First-principles data

[r2SCAN+rVV10] (101)-oriented alpha-cristobalite SiO2 with 4.9 Q3 Si-OH surface sites per nm², loss peak (mostly the symmetric C-H stretch of CH3 bonded to Si) in the infrared difference spectrum (after less before, reacting groups only, field normal to the surface, 20 cm-1 line width) of the step O-SiMe3* + InMe3 → O-InMe2* + SiMe4 (earlier: SiMe3(NMe2) binds at O-H and loses NMe2 as HNMe2), A_cell = 1.6 nm² (remark: not checked against measurements; the product may have lower forms): per-cell reduction in infrared intensity IIR, from peak height as a single-line equivalent = 2.0 km/mol